Sr2LaCu4O8 in Cmmm
functional: DFT (r2SCAN)
largest atomic moment: 0.48 μB
magnetisation: 0.00 T
size of the spin polarisation at Fermi level: 0.00 %
lead of parallel spins over the best other order: -38 meV per magnetic atom

AgCuZnSnSe4 in I-4
functional: r2SCAN+rVV10
formation energy: -0.43 eV per atom

La3B2N4 in Immm
functional: DFT (r2SCAN)
phonon-limited resistivity at 300 K: 31.8 μΩ cm

Sc2Ti2O7 in C2/m
functional: DFT (r2SCAN)
remark: without LO-TO splitting
highest zone-center phonon: 886 cm⁻¹